Computed values

1. triclinic cupric arsenate (space group P-1, no. 2): r2SCAN+U modulus of rigidity 42 GPa, modulus of elasticity 106 GPa
2. tetragonal MgZnSn2As4 (space group I-4, no. 82): r2SCAN+rVV10 modulus of rigidity 29 GPa, modulus of elasticity 75 GPa
3. chalcopyrite MgGeSb2: r2SCAN+rVV10 modulus of rigidity 20 GPa, modulus of elasticity 53 GPa
4. orthorhombic Sr6Fe(CN2)2N3 (space group P2_12_12, no. 18): r²SCAN modulus of rigidity 29 GPa, modulus of elasticity 75 GPa
5. hexagonal ThAl3 (space group P6_3/mmc, no. 194): r²SCAN modulus of rigidity 46 GPa, modulus of elasticity 117 GPa
6. hexagonal Li2Ca3N6 (space group P6_3/mcm, no. 193): r²SCAN modulus of rigidity 44 GPa, modulus of elasticity 110 GPa
7. rhombohedral thallium bismuth selenide (space group R-3m, no. 166): r2SCAN+rVV10 modulus of rigidity 23 GPa, modulus of elasticity 58 GPa
8. tetragonal YFe4Al8 (space group I4/mmm, no. 139): r²SCAN modulus of rigidity 89 GPa, modulus of elasticity 213 GPa
9. Zr3Te (space group I-4): r²SCAN modulus of rigidity 43 GPa, modulus of elasticity 114 GPa
10. monoclinic Ho2Ta2C3 (space group C2/m, no. 12): r²SCAN modulus of rigidity 121 GPa, modulus of elasticity 293 GPa
11. orthorhombic SrAgGe2 (space group Pnma, no. 62): r²SCAN modulus of rigidity 31 GPa, modulus of elasticity 80 GPa
12. Ag2BeSnSe4 (space group I-4): r²SCAN modulus of rigidity 17 GPa, modulus of elasticity 47 GPa
13. L12 FePd3 (space group Pm-3m, no. 221): r²SCAN modulus of rigidity 72 GPa, modulus of elasticity 192 GPa
14. tetragonal SrRh4Sb2 (space group P4_2/mnm, no. 136): r2SCAN+rVV10 modulus of rigidity 58 GPa, modulus of elasticity 154 GPa
15. orthorhombic BeSnAsP (space group I2_12_12_1, no. 24): r²SCAN modulus of rigidity 51 GPa, modulus of elasticity 123 GPa
16. rhombohedral Ag3SnTe3 (space group R-3, no. 148): r²SCAN modulus of rigidity 16 GPa, modulus of elasticity 41 GPa
17. Hf4TiC5 (space group R-3m): r²SCAN modulus of rigidity 191 GPa, modulus of elasticity 455 GPa
18. La4TaN5 (space group I4/m): r²SCAN modulus of rigidity 77 GPa, modulus of elasticity 195 GPa
19. tetragonal HfPt8 (space group I4/mmm, no. 139): r2SCAN+rVV10 modulus of rigidity 92 GPa, modulus of elasticity 249 GPa
20. pseudobrookite cobalt dititanate: r2SCAN+U modulus of rigidity 70 GPa, modulus of elasticity 188 GPa
21. ν-dysprosium borate: r²SCAN modulus of rigidity 61 GPa, modulus of elasticity 154 GPa
22. orthorhombic Si2Se (space group Cmcm, no. 63): r²SCAN modulus of rigidity 21 GPa, modulus of elasticity 50 GPa
23. CaAl9ZrO15(BO3) (space group P63/m): r²SCAN modulus of rigidity 130 GPa, modulus of elasticity 326 GPa
24. VRh2 (space group Pnma): r²SCAN modulus of rigidity 75 GPa, modulus of elasticity 205 GPa
25. cubic K3Pt4Pb4 (space group I-43m, no. 217): r²SCAN modulus of rigidity 23 GPa, modulus of elasticity 60 GPa
26. type-I clathrate Ba4Au3Si20: r²SCAN modulus of rigidity 44 GPa, modulus of elasticity 114 GPa
27. orthorhombic MoFeSi (space group Pnma, no. 62): r²SCAN modulus of rigidity 101 GPa, modulus of elasticity 260 GPa
28. orthorhombic Mg2Ni2Sn (space group Immm, no. 71): r2SCAN+rVV10 modulus of rigidity 40 GPa, modulus of elasticity 105 GPa
29. PuIn2Bi (space group P4/mmm): r²SCAN modulus of rigidity 23 GPa, modulus of elasticity 61 GPa
30. orthorhombic CaScO(BO3) (space group Pnma, no. 62): r²SCAN modulus of rigidity 55 GPa, modulus of elasticity 144 GPa
31. ZrMnSi (space group Pnma): r²SCAN modulus of rigidity 99 GPa, modulus of elasticity 236 GPa
32. Cd2MnTe3 (space group Imm2): r²SCAN modulus of rigidity 14 GPa, modulus of elasticity 37 GPa